First-principles data

compound & space group & functional & remark & E$_{mix}$ (ref. Mg$_{2}$La$_{4}$HgSn and Ag$_{2}$La$_{4}$HgSn, both Pmmm) [meV per atom] \\
\hline
SnHgLa$_{4}$AgMg & Pmmm & HSE06 hybrid DFT & doubtful: the cell and its end members may not have kept one structure & 15.72 \\